crystal  system  method  shortest Ir-C bond distance [Å]  distance from Ir to its farthest bonded C neighbor [Å]  height along the surface normal, measured from the adsorbate-free slab's topmost heavy atom [Å]
low-cristobalite SiO2 (101) facet terminated by single silanols at 4.9/nm²  Ir atom (in a molecule with no bond to the surface; bonded to 9 C) of intact adsorbed (1,3-cyclohexadiene)(methylcyclopentadienyl)iridium, surface concentration Γ = 0.61 nm⁻²  r2SCAN+rVV10  2.12  2.28  2.4